At the GGA-PBEsol level, Rb7Sc15S18 (R-3, rhombohedral) shows a ρ of 2.75 g/cm^3, a signed distance to the hull of all other phases (positive above) of 55 meV per atom and an electronic density of states at the Fermi level N(E_F) of 0.49 per eV per atom. According to HSE, NaAgMgZnGa2S6 (C2) has a formation energy of -0.95 eV/atom. According to r²SCAN, Na3SF (Pnma, orthorhombic) has a formation energy of -1.93 eV/atom. At the r²SCAN+rVV10 level, Y3AlC3 (P63/m, hexagonal) shows a net magnetic moment μ of 0.00 μB/atom.